First-principles data

r2SCAN meta-GGA predicts that YPtSn₃ [I4mm] has an interband ε_2 averaged over 800–2500 nm of 38.